DFT results

1. aqueous Ti(OH)3-OTi(OH)3 + H3PO4 reaction (Ti–O cleavage, TiO2 cluster model), with 4 extra explicit water molecules and 1 M etchant, route where the new group first attaches to the metal: ωB97M-V/C-PCM//B3LYP-D4 (remark: this method missed its lab check; the change with temperature is unreliable; a lower path may exist; the metal has fewer neighbors than in many solids, so may react far more easily than its film; the metal may hold too few waters; ωB97M-V's barriers on metals are below measured ones; forms with a further bridge, which can be much lower, were left out) log10 k (Eyring, per bond, k in s⁻¹, 80 °C, 1 M etchant) 5.7, log10 k (Eyring, per bond, k in s⁻¹, 160 °C, 1 M etchant) 7.1
2. SiHCl3* on Co/Si-terminated CoSi(100) precovered with 3.4 CH2CHCH2/nm², in-plane cell area 1.17 nm²: optB88-vdW//rev-vdW-DF2 (remark: the same calculation in rev-vdW-DF2 missed its lab check on clean surfaces; the layer rearranges into a higher form than its reference, and a lower one may exist; a pose with a barely broken bond is lower; an adsorbed state may be short-lived; it may split as it lands) change in adsorption energy relative to the clean surface (positive = weaker binding) 0.32 eV